formula; symmetry; functional; E_f [eV atom⁻¹]
SrAu4Zn6; P-6m2; r²SCAN; -0.4
Na2ZrS3; C2/m; r²SCAN+rVV10; -1.7
SiAs4Se4; P-3m1; r²SCAN+D4; 0.0
LiMn2Ni9; P4/mmm; r²SCAN; -0.1